Simulation summary

At the r2SCAN with spin–orbit coupling level, Heusler AlZrPd2 (remark: not checked against measurements; the lattice has imaginary phonons at 295 K in one or more functionals) shows a G/A (ballistic) across (001) of 0.597 ×10¹⁵ S/m², a G/A (ballistic) across (110) of 0.662 ×10¹⁵ S/m², a G/A (ballistic) across (111) of 0.711 ×10¹⁵ S/m² and a mean ballistic G/A, averaged over all planes of 0.665 ×10¹⁵ S/m².
According to r2SCAN with spin–orbit coupling, Rh3YC (space group Pm-3m, no. 221) (r2SCAN-optimized geometry) has a G/A (ballistic) across (001) of 0.110 ×10¹⁵ S/m², a G/A (ballistic) across (110) of 0.0959 ×10¹⁵ S/m² and a G/A (ballistic) across (111) of 0.0965 ×10¹⁵ S/m².
According to DFT (PBEsol), SnCuNi2 (space group Fm-3m, no. 225) (r2SCAN-optimized geometry) (remark: the lattice has imaginary phonons at 295 K in one or more functionals) has a G/A (ballistic) across (001) of 1.07 ×10¹⁵ S/m², a G/A (ballistic) across (110) of 1.04 ×10¹⁵ S/m² and a G/A (ballistic) across (111) of 1.07 ×10¹⁵ S/m².
At the DFT (PBEsol) level, Ga2Rh5As (space group Pbam, no. 55) (relaxed using the r2SCAN functional, c the shortest axis and b the longest) shows a G/A (ballistic) across (001) of 0.493 ×10¹⁵ S/m², a G/A (ballistic) across (100) of 0.412 ×10¹⁵ S/m², a G/A (ballistic) across (010) of 0.384 ×10¹⁵ S/m², a G/A (ballistic) across (110) of 0.406 ×10¹⁵ S/m², a G/A (ballistic) across (101) of 0.455 ×10¹⁵ S/m² and a G/A (ballistic) across (011) of 0.479 ×10¹⁵ S/m².
At the r2SCAN with spin–orbit coupling level, RhScSi2 (space group Pnma, no. 62) (structure optimized with r2SCAN, axes chosen so that c > a > b) shows a G/A (ballistic) across (111) of 0.235 ×10¹⁵ S/m².
According to r2SCAN with spin–orbit coupling, Lu5Si3 (space group P63/mcm, no. 193) (r2SCAN-optimized geometry) has a G/A (ballistic) across (0001) of 0.220 ×10¹⁵ S/m², a G/A (ballistic) across (10-10) of 0.187 ×10¹⁵ S/m², a G/A (ballistic) across (11-20) of 0.187 ×10¹⁵ S/m² and a G/A (ballistic) across (10-11) of 0.210 ×10¹⁵ S/m².
At the DFT (PBEsol) level, Al7Ag2Ca3 (space group R-3m, no. 166) (r2SCAN-optimized geometry) shows a G/A (ballistic) across (0001) of 0.329 ×10¹⁵ S/m², a G/A (ballistic) across (10-10) of 0.525 ×10¹⁵ S/m², a G/A (ballistic) across (11-20) of 0.540 ×10¹⁵ S/m² and a G/A (ballistic) across (10-11) of 0.520 ×10¹⁵ S/m².
At the hybrid DFT (HSE06) level, Pt3Sb2 (space group Ibam, no. 72) (relaxed using the r2SCAN functional, c the shortest axis and b the longest) shows a G/A (ballistic) across (111) of 0.312 ×10¹⁵ S/m².
According to r2SCAN with spin–orbit coupling, MoHfGe (space group Pnma, no. 62) (structure optimized with r2SCAN, axes chosen so that c > a > b) has a G/A (ballistic) across (001) of 0.318 ×10¹⁵ S/m², a G/A (ballistic) across (100) of 0.311 ×10¹⁵ S/m², a G/A (ballistic) across (010) of 0.268 ×10¹⁵ S/m², a G/A (ballistic) across (110) of 0.284 ×10¹⁵ S/m², a G/A (ballistic) across (101) of 0.308 ×10¹⁵ S/m² and a G/A (ballistic) across (011) of 0.274 ×10¹⁵ S/m².
According to hybrid DFT (HSE06), Sn3Pd (space group Cmce, no. 64) (r2SCAN-optimized geometry with lattice parameters b < c < a) has a G/A (ballistic) across (001) of 0.365 ×10¹⁵ S/m², a G/A (ballistic) across (100) of 0.392 ×10¹⁵ S/m², a G/A (ballistic) across (010) of 0.397 ×10¹⁵ S/m², a G/A (ballistic) across (110) of 0.417 ×10¹⁵ S/m², a G/A (ballistic) across (101) of 0.388 ×10¹⁵ S/m² and a G/A (ballistic) across (011) of 0.383 ×10¹⁵ S/m².
According to hybrid DFT (HSE06), zirconium diphosphide (ZrP2) (space group Pnma, no. 62) (structure optimized with r2SCAN, axes chosen so that c > a > b) has a G/A (ballistic) across (111) of 0.140 ×10¹⁵ S/m².
At the DFT (PBEsol) level, AuCu3-type Pb3La (r2SCAN-optimized geometry) shows a G/A (ballistic) across (001) of 0.708 ×10¹⁵ S/m², a G/A (ballistic) across (110) of 0.692 ×10¹⁵ S/m² and a G/A (ballistic) across (111) of 0.681 ×10¹⁵ S/m².
According to r2SCAN with spin–orbit coupling, Ga2Ca (space group P63/mmc, no. 194) (r2SCAN-optimized geometry) has a G/A (ballistic) across (0001) of 0.0642 ×10¹⁵ S/m², a G/A (ballistic) across (10-10) of 0.100 ×10¹⁵ S/m², a G/A (ballistic) across (11-20) of 0.101 ×10¹⁵ S/m² and a G/A (ballistic) across (10-11) of 0.0935 ×10¹⁵ S/m².
At the hybrid DFT (HSE06) level, Y2MgCu2 (space group P4/mbm) (r2SCAN structure) shows a G/A (ballistic) across (001) of 0.601 ×10¹⁵ S/m², a G/A (ballistic) across (100) of 0.611 ×10¹⁵ S/m², a G/A (ballistic) across (110) of 0.602 ×10¹⁵ S/m², a G/A (ballistic) across (101) of 0.656 ×10¹⁵ S/m² and a G/A (ballistic) across (111) of 0.664 ×10¹⁵ S/m².
According to r2SCAN with spin–orbit coupling, D023 Al3Zr (space group I4/mmm) (r2SCAN structure) has a G/A (ballistic) across (001) of 0.292 ×10¹⁵ S/m², a G/A (ballistic) across (100) of 0.432 ×10¹⁵ S/m², a G/A (ballistic) across (110) of 0.430 ×10¹⁵ S/m², a G/A (ballistic) across (101) of 0.429 ×10¹⁵ S/m² and a G/A (ballistic) across (111) of 0.427 ×10¹⁵ S/m².
According to r2SCAN with spin–orbit coupling, orthorhombic PtSi (space group Pnma) (r2SCAN structure, axes b < a < c) (remark: the lattice has imaginary phonons at 295 K in one or more functionals) has a G/A (ballistic) across (001) of 0.393 ×10¹⁵ S/m², a G/A (ballistic) across (100) of 0.451 ×10¹⁵ S/m², a G/A (ballistic) across (010) of 0.401 ×10¹⁵ S/m², a G/A (ballistic) across (110) of 0.424 ×10¹⁵ S/m², a G/A (ballistic) across (101) of 0.449 ×10¹⁵ S/m² and a G/A (ballistic) across (011) of 0.417 ×10¹⁵ S/m².